Computed values

wurtzite gallium(III) nitride [P63mc], Zn_{Ga}-Al_{Ga} associate, charge 0, spin 1/2, about C1 symmetry, nucleus: Ga with 4 N at 1.93 to 1.96 Å, 1.95 Å from the atom with the most spin, the 2nd highest in isotropic coupling's size of 3 such
functional: PBEsol on HSE06 geometries
⁶⁹Ga quadrupolar coupling constant C_Q: 10.0 MHz
integrated spin magnetization in the atom's Voronoi volume: -0.001 electrons

β-gallia, N_{O}-Fe_{Ga} associate, charge +1, spin 5/2, on the Ga site with 6 O at a mean 2.00 Å and the O site with 3 Ga at a mean 1.87 Å, about Cs symmetry, nucleus: Ga with 3 O at 1.83 to 1.86 Å and 1 N at 1.96 Å, 3.39 Å from the atom with the most spin, mean of 2 alike
functional: HSE06
⁶⁹Ga quadrupolar coupling constant C_Q: -21.1 MHz
electric field gradient asymmetry parameter: 0.87
integrated spin magnetization in the atom's Voronoi volume: 0.004 electrons
s-orbital spin population in the atom's PAW sphere: 0.001 electrons
local p-channel spin population (PAW-sphere projection): 0.002 electrons
d-orbital spin population in the atom's PAW sphere: 0.001 electrons